Simulation summary

Fr3Pt2O4 (space group Cmcm); r2SCAN shifted to the HSE06 gap; refractive index at long wavelengths 2.80; electronic permittivity 7.85; refractive index at 589 nm 1.46; birefringence at long wavelengths 1.774; birefringence at 589 nm 2.167; onset of direct absorption at 1 per μm 1.05 eV
C6H6CrN4S2 (space group P212121); r2SCAN+rVV10 shifted to the HSE06 gap; refractive index at long wavelengths 1.84; electronic permittivity 3.39; refractive index at 589 nm 1.90; birefringence at long wavelengths 0.275; birefringence at 589 nm 0.298; Abbe number 18
Fr2RuO2F4 (space group C2/m); r2SCAN shifted to the HSE06 gap; refractive index at long wavelengths 1.82; electronic permittivity 3.32; refractive index at 589 nm 1.87; birefringence at long wavelengths 0.494; birefringence at 589 nm 0.573; Abbe number 20
Gd2ReO5 (space group P4/n); r2SCAN shifted to the HSE06 gap; refractive index at long wavelengths 2.37; electronic permittivity 5.60; refractive index at 589 nm 2.50; birefringence at long wavelengths 0.209; birefringence at 589 nm 0.266; onset of direct absorption at 1 per μm 2.51 eV
GaCrF5 (space group Immm); r2SCAN+U shifted to the HSE06 gap; refractive index at long wavelengths 1.46; electronic permittivity 2.13; refractive index at 589 nm 1.47; birefringence at long wavelengths 0.009; birefringence at 589 nm 0.008; Abbe number 75
KNiInCl6 (space group P312); r2SCAN+U+rVV10 shifted to the HSE06 gap; refractive index at long wavelengths 1.73; electronic permittivity 2.98; refractive index at 589 nm 1.75; birefringence at long wavelengths 0.026; birefringence at 589 nm 0.030; Abbe number 38
CaEr2S4 (space group Pnma); r2SCAN shifted to the HSE06 gap; refractive index at long wavelengths 2.36; electronic permittivity 5.55; refractive index at 589 nm 2.48; birefringence at long wavelengths 0.077; birefringence at 589 nm 0.097; onset of direct absorption at 1 per μm 3.24 eV
KPaO2S (space group P4mm); r2SCAN shifted to the HSE06 gap; refractive index at long wavelengths 2.10; electronic permittivity 4.42; refractive index at 589 nm 2.19; birefringence at long wavelengths 0.255; birefringence at 589 nm 0.325; Abbe number 17
RbK2GeSe3 (space group C2/m); r2SCAN+rVV10 shifted to the HSE06 gap; refractive index at long wavelengths 2.09; electronic permittivity 4.37; refractive index at 589 nm 2.22; birefringence at long wavelengths 0.082; birefringence at 589 nm 0.060; Abbe number 9.6
Eu2SeBr2 (space group P-3m1); r2SCAN+rVV10 shifted to the HSE06 gap; refractive index at long wavelengths 2.19; electronic permittivity 4.80; refractive index at 589 nm 3.12; birefringence at long wavelengths 0.156; birefringence at 589 nm 0.674; onset of direct absorption at 1 per μm 2.07 eV
Ge3F8 (space group P2_1/c); r2SCAN+rVV10 shifted to the HSE06 gap; refractive index at long wavelengths 1.66; electronic permittivity 2.74; refractive index at 589 nm 1.68; birefringence at long wavelengths 0.038; birefringence at 589 nm 0.042; Abbe number 39
Ba4GeN4 (space group P-1); r2SCAN shifted to the HSE06 gap; refractive index at long wavelengths 2.56; electronic permittivity 6.57; refractive index at 589 nm 2.91; birefringence at long wavelengths 0.125; birefringence at 589 nm 0.190; onset of direct absorption at 1 per μm 2.22 eV
Tl2MnBr4 (space group P2_1/m); r2SCAN+U+rVV10 shifted to the HSE06 gap; refractive index at long wavelengths 2.04; electronic permittivity 4.18; refractive index at 589 nm 2.12; birefringence at long wavelengths 0.098; birefringence at 589 nm 0.113; Abbe number 19
NaIn2UI6 (space group R3); r2SCAN+U shifted to the HSE06 gap; refractive index at long wavelengths 2.09; electronic permittivity 4.36; refractive index at 589 nm 2.21; birefringence at long wavelengths 0.031; birefringence at 589 nm 0.041; Abbe number 11
SrLaON (space group Pmma); r2SCAN shifted to the HSE06 gap; refractive index at long wavelengths 2.22; electronic permittivity 4.91; refractive index at 589 nm 2.41; birefringence at long wavelengths 0.302; birefringence at 589 nm 0.451; onset of direct absorption at 1 per μm 2.44 eV
Ca2(PO4)Br (space group Pbcm); r2SCAN shifted to the HSE06 gap; refractive index at long wavelengths 1.76; electronic permittivity 3.11; refractive index at 589 nm 1.78; birefringence at long wavelengths 0.019; birefringence at 589 nm 0.019; Abbe number 51